Calculated properties

| Crystal | Symmetry | System | Method | Remark | Result | expt. |
|---|---|---|---|---|---|---|
| trigonal ScPtIn | P31m, No. 157 | - | GGA-PBEsol | - | mean density of states in a window of roughly ±0.4 eV centred on E$_{F}$ 0.563 states/eV per atom | - |
| tetragonal MoSi$_{2}$ | - | - | WC | doubtful: it includes the strain energy of another functional's geometry | formation energy per atom -0.55 eV per atom | formation enthalpy = -134 kJ/mol (298 K) |
| (10$\bar{1}$0) rhombohedral ordered Sc$_{0.5}$Al$_{0.5}$N surface | R$\bar{3}$m, No. 166 | 3.5 Å slab | GGA-PBE | - | calculated smallest direct gap 1.899 eV | - |
| CrVO3 | R3c | - | r²SCAN | not the ground state | unit-cell edge length a 5.031 Å; length of lattice vector c 13.65 Å; density 5.025 g/cm3; average nearest-neighbor distance 1.971 Å; average distance d$_{avg}$ from Cr to the 6 nearest atoms 2.010 Å | - |
| (0001) Na3As-type Na$_{3}$Sb surface | - | 4.8 Å slab | r²SCAN | - | surface formation energy 0.31 J/m^2 | - |
| trigonal PdNiSi | P31m, No. 157 | neutral V$_\text{Si}$ (next to 6 Ni and 3 Pd), cell size N$_{atoms}$ = 27 | r²SCAN | - | mean density of states in a window of roughly ±0.4 eV centred on E$_{F}$ 0.420 states/eV per atom | - |
| (101) CuAl2-type Zr$_{2}$Ni surface | - | 8.2 Å slab | PW91 | - | vacuum work function 2.91 eV | - |
| (110) tetragonal BiTaO$_{4}$ surface | I4$_{1}$/amd, No. 141 | 5.3 Å slab | GGA-PBE | - | electron affinity χ 4.21 eV | - |
| monoclinic Ge$_{2}$BiSb$_{3}$Se$_{8}$ | Cm, No. 8 | - | optB88-vdW | doubtful: it includes the strain energy of another functional's geometry | formation energy per atom -0.19 eV per atom | - |
| rhombohedral PbGeCSi | R3m, No. 160 | P$_\text{C}$, doped with 25% phosphorus | GGA-PBE | - | unit-cell edge length a 3.967 Å; length of lattice vector c 19.39 Å; average distance from the dopant site to its nearest neighbor 2.237 Å; volumetric strain based on volume per atom 7.503 % | - |
| BN | - | neutral V$_\text{B}$ in a sheet, cell size N$_{atoms}$ = 32 | RPBE | - | electron affinity χ 5.66 eV | - |
| orthorhombic ordered Si$_{0.375}$Ge$_{0.625}$ | Pmm2, No. 25 | +0.75% biaxial strain in the (100) plane ({110} of the parent cubic lattice) | optB88-vdW | - | calculated electronic gap between occupied and empty levels 0.146 eV | - |
| trigonal GaAl$_{2}$N$_{3}$ | P3m1, No. 156 | neutral Li$_\text{i}$, cell size N$_{atoms}$ = 24 | GGA-PBEsol | doubtful | M$_{tot}$ per cell 0.166 μB; maximum atom-resolved spin moment 0.001 μB | - |
| WSiC2 | R3m | neutral C vacancy (3-fold site), 28-atom cell, from the pure elements | GGA-PBE | doubtful: it includes the strain energy of another functional's geometry | energy of formation 1.10 eV | - |
| trigonal Ge$_{4}$Si$_{3}$C | P3m1, No. 156 | Sn$_\text{Ge}$ (site 3 of 4), 1 in every 16 substituted | r²SCAN | - | mean density of states in a window of roughly ±0.4 eV centred on E$_{F}$ 0.103 states/eV per atom | - |
| monoclinic HfSc$_{3}$Ga$_{2}$Al$_{2}$ | C2/m, No. 12 | - | MACE-MPA-0 (machine-learned potential) | - | bulk modulus B 83 GPa | - |